Calculated properties

PBEsol gives a (100)-oriented surface of Si3GeSn2 [I-4m2, #119] (6.2 Å film, hydrogen-capped) a CBM depth below vacuum of 3.61 eV.
PBE predicts that a (11-20)-oriented surface of AlBAs2 [R3m, #160] (9.1 Å film) has a CBM depth below vacuum of 4.49 eV.
PBE+D3(BJ) predicts that a (100)-oriented surface of SnGe2 [C2/m, #12] (12.6 Å film, hydrogen-capped) has a CBM depth below vacuum of 4.12 eV.
r²SCAN gives the (110) surface of zinc-blende GaSb [F-43m] (17.6 Å film) a CBM depth below vacuum of 4.07 eV. When it is measured, the electron affinity is 4.06 eV (single crystal, (110) face, photoelectric threshold minus gap).
r²SCAN+D4 gives a (11-20)-oriented surface of In2PAs [R3m, #160] (6.3 Å film) a CBM depth below vacuum of 4.52 eV.
PBE0@PBE predicts that a (010)-oriented surface of orthorhombic magnesium silicon nitride [Pna21, #33] (6.5 Å film) has a CBM depth below vacuum of 2.03 eV.
PBE+D3(BJ) predicts that a freestanding sheet of Bi2Sb2S3Te3 [Cm, #8] (2 layers) (remark: doubtful) has a CBM depth below vacuum of 4.69 eV.
HSE06 predicts that a (100)-oriented surface of Ge5Si [Imm2, #44] (4.0 Å film, hydrogen-capped) has a CBM depth below vacuum of 2.60 eV.
PBE gives a (100)-oriented surface of In5P2As2Sb [I-4m2, #119] (6.4 Å film) a CBM depth below vacuum of 4.44 eV.
revPBE predicts that a (010)-oriented surface of SnGeTe2 [Cm, #8] (8.6 Å film) has a CBM depth below vacuum of 3.77 eV.
PBE+D3(BJ) predicts that the (11-20) surface of Ga2AlPAs2 [P3m1] (6.0 Å film) has a CBM depth below vacuum of 4.77 eV.
PBE+D3 gives the (100) surface of Mg2SnSiN4 [I-4] (9.4 Å film) a CBM depth below vacuum of 5.11 eV.